Calculated properties

Formula; Symmetry; Functional; Result
ZnGaPS; R3m; DFT-r2SCAN; "average Bader charge of Zn 0.88 e; average Bader charge of Ga 1.00 e; average Bader charge of P -0.91 e; average Bader charge of S -0.97 e"
C12H18Cl2N2PdS; P-1, no. 2; r²SCAN+rVV10; "average Bader charge of N -1.15 e; average Bader charge of H 0.06 e; average Bader charge of Pd 0.60 e; average Bader charge of C 0.14 e; average Bader charge of S 0.15 e; average Bader charge of Cl -0.58 e"
PbCdAs2O7; P-1; DFT-r2SCAN; "average Bader charge of Pb 1.54 e; average Bader charge of Cd 1.41 e; average Bader charge of As 2.80 e; average Bader charge of O -1.22 e"
Na4CoBr6; Cc; r²SCAN+U+rVV10; "average Bader charge of Na 0.88 e; average Bader charge of Co 1.06 e; average Bader charge of Br -0.76 e"
TiV14W; Cmmm, no. 65; DFT-r2SCAN; "average Bader charge of Ti 0.92 e; average Bader charge of V 0.05 e; average Bader charge of W -1.60 e"
C10H12N2O4S; P-1, no. 2; r²SCAN+rVV10; "average Bader charge of C 0.56 e; average Bader charge of H 0.14 e; average Bader charge of O -1.20 e; average Bader charge of N -1.30 e; average Bader charge of S 0.15 e"
Mn2Pt9Ag; P4/mmm; DFT-r2SCAN; "average Bader charge of Mn 1.14 e; average Bader charge of Pt -0.29 e; average Bader charge of Ag 0.33 e"
Rb3InSb2; Ibam, no. 72; r²SCAN+rVV10; "average Bader charge of Rb 0.73 e; average Bader charge of In 0.39 e; average Bader charge of Sb -1.29 e"